{"compound": "tetragonal Ti3PdAl4", "space_group": "P4/mmm", "method": "r²SCAN", "Fermi velocity (RMS average) [10⁵ m/s]": 3.92, "intraband plasma frequency for a-axis polarisation [eV]": 4.04, "plasma frequency along the b axis [eV]": 4.04, "plasma frequency for light polarized along c [eV]": 3.70}
{"compound": "orthorhombic Hf3Rh", "space_group": "Cmcm", "method": "r²SCAN", "Fermi velocity (RMS average) [10⁵ m/s]": 2.21, "intraband plasma frequency for a-axis polarisation [eV]": 3.26, "plasma frequency along the b axis [eV]": 2.47, "plasma frequency for light polarized along c [eV]": 2.57}
{"compound": "tetragonal ScTl", "space_group": "P4/mmm", "method": "r²SCAN", "Fermi velocity (RMS average) [10⁵ m/s]": 5.48, "intraband plasma frequency for a-axis polarisation [eV]": 4.75, "plasma frequency along the b axis [eV]": 4.75, "plasma frequency for light polarized along c [eV]": 3.90}
{"compound": "cubic Y3SnN", "space_group": "Pm-3m", "method": "r²SCAN", "Fermi velocity (RMS average) [10⁵ m/s]": 5.22, "intraband plasma frequency for a-axis polarisation [eV]": 4.17, "plasma frequency along the b axis [eV]": 4.17, "plasma frequency for light polarized along c [eV]": 4.17}
{"compound": "rhombohedral ScTiN2", "space_group": "R-3m", "method": "r²SCAN", "Fermi velocity (RMS average) [10⁵ m/s]": 6.23, "intraband plasma frequency for a-axis polarisation [eV]": 5.74, "plasma frequency along the b axis [eV]": 5.74, "plasma frequency for light polarized along c [eV]": 5.59}
{"compound": "tetragonal Mo3B2", "space_group": "P4/mbm", "method": "r²SCAN", "Fermi velocity (RMS average) [10⁵ m/s]": 5.56, "intraband plasma frequency for a-axis polarisation [eV]": 5.96, "plasma frequency along the b axis [eV]": 5.96, "plasma frequency for light polarized along c [eV]": 5.13}
{"compound": "tetragonal Ni6GaAs", "space_group": "P4/mmm", "method": "r²SCAN", "Fermi velocity (RMS average) [10⁵ m/s]": 1.87, "intraband plasma frequency for a-axis polarisation [eV]": 2.22, "plasma frequency along the b axis [eV]": 2.22, "plasma frequency for light polarized along c [eV]": 1.96}
{"compound": "cubic Nb3Ni", "space_group": "Pm-3n", "method": "r²SCAN", "Fermi velocity (RMS average) [10⁵ m/s]": 2.66, "intraband plasma frequency for a-axis polarisation [eV]": 3.19, "plasma frequency along the b axis [eV]": 3.19, "plasma frequency for light polarized along c [eV]": 3.19}